crystal  symmetry  theory  rigidity modulus [GPa]  modulus of elasticity in tension [GPa]
NaCu6Rh9O18  C2/m  r²SCAN  38  100